Simulation summary

compound & method & shortest bond from adsorbate C to surface Mo [Å] & shortest bond from adsorbate O to surface Mo [Å] & longest C-C bond length within the adsorbate [Å] & C-H bond length within the adsorbate [Å] & C-O bond length within the adsorbate [Å] \\
\hline
adsorbed CH$_3$C(C)O on Mo(321) & rev-vdW-DF2 & 2.13 & 2.08 & 1.49 & 1.10 & 1.39 \\